{"compound": "TeSe2", "space_group": "C2/m", "system": "+2% uniaxial strain along [001], other dimensions held", "method": "r²SCAN+D3(BJ)", "mean distance to the nearest neighbour [Å]": 2.552, "shortest distance from Se to its first shell of neighbours [Å]": 2.401, "longest distance from Se to its first shell of neighbours [Å]": 2.401}
{"compound": "Mg-Pt-Ag compound Mg2PtAg", "space_group": "Fm-3m", "method": "HSE06", "density of states within about 0.2 eV of the Fermi level [states/eV per atom]": 0.283, "mean Fermi velocity [10⁵ m/s]": 11.92}
{"compound": "Nb4TaMo3", "space_group": "P4/mmm", "method": "N12", "volume [Å³/atom]": 16.7}
{"compound": "Ca2Mn4N2AsP", "space_group": "Amm2", "method": "AM05", "remark": "not the ground state", "density of states within about 0.4 eV of the Fermi level [states/eV per atom]": 0.692, "spin polarisation near the Fermi level [%]": -19.28, "largest spin moment on one atom [μB]": 1.210}